DFT results

Compound	Space group	System	Theory	Result	expt.
rhenium ditelluride	Pa-3	(110) face, 9.2-Å-thick slab	DFT-PBEsol	density of states within about 0.2 eV of the Fermi level 0.703 states/eV per atom	-
molybdenum digermanide	-	(001) film, thickness: approx. 12 Å	DFT (LDA)	density of states within about 0.2 eV of the Fermi level 0.672 states/eV per atom	-
Ag3Sb	Pmmn	(100) face, 7.4-Å-thick slab	DFT-PBE	density of states within about 0.2 eV of the Fermi level 0.314 states/eV per atom	-
Zr3NbC4	R-3m	(11-20) surface, 4.9 Å film	DFT-PBE	density of states within about 0.2 eV of the Fermi level 0.445 states/eV per atom	-
δ′-dititanium nitride	-	(001) face, 11.0-Å-thick slab	DFT-PBE	density of states within about 0.2 eV of the Fermi level 0.601 states/eV per atom	-
IrPtSi2	P21/m	(010) face, 5.3-Å-thick slab	PW91	density of states within about 0.2 eV of the Fermi level 0.440 states/eV per atom	-
palladium disulfide	Pbca	(010) face, 11.2-Å-thick slab	DFT (LDA)	density of states within about 0.2 eV of the Fermi level 0.281 states/eV per atom	-
L12 Ni3Fe	-	-	WC	density of states within about 0.2 eV of the Fermi level 0.759 states/eV per atom; spin polarisation near the Fermi level -59.51 %; largest spin moment on one atom 2.889 μB	ordered moment = 2.99 μB (Cu3Au type, for Fe, ordered state)
Mn2CoNi	P4/mmm	-	DFT (LDA)	density of states within about 0.2 eV of the Fermi level 1.109 states/eV per atom; mean Fermi velocity 2.360 10⁵ m/s; spin polarisation near the Fermi level 29.90 %; largest spin moment on one atom 3.002 μB	-
Ag2CuSn	Pmn21	-	DFT-PBEsol	density of states within about 0.2 eV of the Fermi level 0.273 states/eV per atom	-
SbNbS4	P2/m	sheet, thickness of 3 layers	DFT (LDA)	density of states within about 0.2 eV of the Fermi level 0.176 states/eV per atom	-
Ce2Cu3Zn	Cm	(010) face, 8.8-Å-thick slab	DFT-PBEsol	density of states within about 0.2 eV of the Fermi level 2.091 states/eV per atom	-